Computed values

Calculations on the gas-phase reaction IrF3 → IrF2 + F with a collision-limit estimate on PBE0-D3(BJ) with Lindemann falloff (remark: not checked against measurements) yield a decadic logarithm of the maximum rate coefficient in s⁻¹ at 300 °C in 100 Pa of N$_2$ of -14.6.
Calculations on a gallium-on-nickel substitution complexed with a vacant nickel site in orthorhombic NiSi [Pnma] (in the lowest-lying minimum on its diffusion path) with DFT-r2SCAN (remark: a rival form or path lies close; not checked against measurements) yield an Ω$_{rel}$ of 2.4 Å^3.
With ωB97X-D3(BJ), we obtain for gaseous InCl3(py)⁻ (doublet, anion of: trichloro(pyridine)indium) a centre-to-ligand In–Cl distance of 2.365 Å, a distance between In and N of 2.087 Å, a smallest angle subtended at indium by two bonded chlorine atoms of 109 deg, a maximum Cl-In-Cl angle of 113 deg, a smallest angle between In–Cl and In–N bonds at the same In atom of 107 deg and a widest angle at indium between In–Cl and In–N bonds of 112 deg.
Calculations on the gas-phase reaction InH2(SiMe3) → InH2 + SiMe3 with a collision-limit estimate on CCSD(T)//PBE0-D3(BJ) (remark: not checked against measurements) yield a log₁₀ of the upper-bound high-pressure-limit rate coefficient in s⁻¹ at 200 °C of -11.7, a log₁₀ of the upper-bound high-pressure-limit rate coefficient in s⁻¹ at 300 °C of -6.7 and a log₁₀ of the upper-bound high-pressure-limit rate coefficient in s⁻¹ at 400 °C of -3.1.
With DFT-PBEsol, we obtain for the band of the O-H stretch of OH bonded to Si (one mode per cell) at the reacting site before the step O-H* + SiMe3(OEt) → O-SiMe3* + EtOH on SiO$_2$ (amorphous, surface OH: 4.1 nm⁻²) (computational cell 1.5 nm² in area) (remark: not checked against measurements; one small patch, and a learned potential made the glass) an integrated IR absorption intensity per cell, polarised along the surface normal of 4.7 km/mol.
With ωB97M-V/SMD//B3LYP-D4, we obtain for hydrolytic Si–N scission by the acid H$_3$O⁺(aq) in a Si(NH$_2$)$_2$F-NH$_2$ cluster representing silicon nitride (associative attack at 1 molar etchant, with 3 more water molecules included explicitly) (remark: this method missed its lab check; ωB97M-V's Si-N barriers are far below those from measured etch rates) a maximum Gibbs energy rise from the reactants or any on- or off-path minimum to a later transition state at 25 °C of 43.6 kJ mol⁻¹ and a lg(k/s⁻¹) per bond from Eyring theory at 25 °C and c(etchant) = 1 mol/L of 5.2.
With ωB97M-V/C-PCM//B3LYP-D4, we obtain for the aqueous cleavage of the Si-N bond of Si(OH)3-NHSiH3 (a cluster model of silicon nitride) by two HF (3 further explicit waters, etchant at 1 mol/L, its parts already together, associative path) (remark: this method missed its lab check) a relative Gibbs energy of the pre-reactive complex (25 °C, separated reactants as zero) of 22.0 kJ mol⁻¹, a ΔG‡(TS1) vs. separated reactants (Si–F formation + H transfer, 25 °C) of 34.5 kJ mol⁻¹, a free energy of the adduct intermediate relative to the isolated reactants at 25 °C of -6.6 kJ mol⁻¹, a ΔG of TS2 vs. separated reactants (Si–N cleavage, 25 °C) of -0.6 kJ mol⁻¹ and a ΔG(separated reactants → product complex) at 25 °C of -55.8 kJ mol⁻¹.
With LAK on r2SCAN geometries, we obtain for a Ga atom (with a share of the trapped electrons; neighbours O at 1.84, 1.89 and 1.94 Å; nearest metal Ga at 2.46 Å; 1.8 Å from the defect) at an O vacancy holding one H (charge -1; as H on metal; the missing O was bonded to 3 Ga; nearest metals Ga at 1.3 Å, Ga at 1.8 Å, Ga at 2.5 Å, Ga at 3.0 Å and Ga at 3.1 Å) in a-Ga$_2$O$_3$ (remark: such values missed their lab check; a learned potential made the glass; metals trap two of the electrons, and in HSE06 such forms are almost never as stable as charge +1) a quadrupole interaction constant C_Q of the ⁷¹Ga nucleus of -32.8 MHz and an asymmetry parameter η of the electric field gradient tensor of 0.17.
With LAK on r2SCAN geometries, we obtain for an O atom (bonded to 2 In, 1 Ga and 1 Zn; 2.82 Å from the defect) at an O vacancy holding two H (charge 0; as two H on metals; the missing O was bonded to 2 In and 1 Zn; nearest metals In at 2.0 Å, In at 2.4 Å, Zn at 3.2 Å, Ga at 3.3 Å and Ga at 3.6 Å) in amorphous InGaZnO4 (remark: such values missed their lab check; a learned potential made the glass) a ¹⁷O C_Q of 1.82 MHz.
With non-spin-polarized r2SCAN+rVV10//rev-vdW-DF2 in VASP, we obtain for Mo(OH)Cl$_3$* → MoOCl$_3$* + H* on Mo(110) (remark: the same calculation in rev-vdW-DF2 missed its lab check; these minima needn't be the lowest) an activation barrier of the forward step, referenced to the local minimum just before the saddle point of 0.339 eV and a reverse barrier from the local minimum just after the transition state of 1.823 eV.
With ωB97M-V/SMD//B3LYP-D4, we obtain for the aqueous cleavage of the Si-O bond of SiF3-OSO2OH (a cluster model of SiO2 in sulfuric acid) by water (+3 explicit H2O, pure H2O, associative) (remark: this method missed its lab check) a gas-phase ΔE$_{el}$ part of the activation Gibbs energy at 25 °C of 79.0 kJ mol⁻¹, an implicit-solvent correction to the activation free energy at 25 °C of -61.6 kJ mol⁻¹, a ZPE part of the Gibbs barrier (25 °C) of -3.0 kJ mol⁻¹, a thermal enthalpy correction to ΔG‡ (excluding ZPE) at 25 °C of -1.5 kJ mol⁻¹ and an entropy correction (-TΔS) to the Gibbs activation energy at 25 °C of 3.0 kJ mol⁻¹.
With ωB97M-V/SMD//B3LYP-D4, we obtain for OH⁻ attack on the H-rich nitride or polysilazane model cluster SiH$_3$-NHSiH$_3$ in water with rupture of the Si–N bond (associative attack at 1 molar etchant, with 3 more water molecules included explicitly) (remark: this method missed its lab check; the change with temperature is unreliable; ωB97M-V's Si-N barriers are far below those from measured etch rates) an activation free energy at 80 °C (largest rise from the reactants or any earlier minimum) of 52.9 kJ mol⁻¹ and a lg(k/s⁻¹) per bond from Eyring theory at 80 °C and c(etchant) = 1 mol/L of 5.0.
With transition-state theory on optB88-vdW//r2SCAN+rVV10, we obtain for the reaction N-H* + WF6 → N-WF5* + HF at a full inhibitor layer of acetylacetone (enol) (bound by Hacac + NH2* → C5H7O2* + NH3; 3.4 per nm²), less one molecule per cell, on amorphous Si3N4 with 4.3 NH2 and 4.3 NH per nm² (1.16 nm² cell, gas at 10 Pa) (remark: not checked against measurements; from a constrained structure, not a true saddle; its edge-sharing tetrahedra may be unusually reactive; one patch of a glass that a learned potential made; the slab has a lower form; with estimated vibrations) an Arrhenius activation energy of the surface reaction starting from the adsorbed state at 400 °C of 1.53 eV, a lg(k/s⁻¹) for the reaction starting from the adsorbed state, 400 °C of 1.2, a log10 of the backward rate constant (s⁻¹) at 400 °C of 12.9 and a log10 γ (γ = reaction probability per collision) at 400 °C of -10.9.
With RPBE on rescaled r2SCAN geometries, we obtain for a free-standing 0.59 nm thick (001) film of NbAs [I4$_1$md] (non-symmetric slab, 4 layers of atoms, niobium-terminated upper face decorated with ordered nitrogen adatoms (8.3 nm⁻²), at 300 K, current parallel to the more resistive <100> axis in the film plane) (remark: not checked against measurements) a Sharvin conductance per unit width of 5.14 G₀/nm, a G$_{ballistic}$/A of 0.670 ×10¹⁵ S/m², a ballistic conductance per unit area normalised by its bulk value of 12.5, a fraction of bulk conductivity at the same constant scattering time of 6.92 and a ballistic conductance ratio G/G$_{clean}$ (same crystallographic direction) of 1.86.
Calculations on a pair of neutral Sr and Pb atoms in vacuum (lowest-energy state found, with respect to the isolated atoms) with scalar-relativistic MP2 (remark: not checked against measurements; lacks spin-orbit coupling, which matters here) yield an interaction energy at a separation of 1.1 Å of 187.7 eV, an interaction energy at a separation of 1.2 Å of 126.5 eV, an interaction energy at a separation of 1.3 Å of 86.73 eV, an interaction energy at a separation of 1.4 Å of 60.17 eV, an interaction energy at a separation of 1.5 Å of 42.06 eV and an interaction energy at a separation of 1.6 Å of 29.53 eV.
Calculations on Sr [Im-3m] with PBEsol + Boltzmann transport with electron-phonon scattering yield a resistivity due to electron-phonon scattering at 295 K of 20.2 micro-ohm cm and an electron mean free path λ at 295 K, from the ρλ product and the phonon-limited resistivity of 15.0 nm.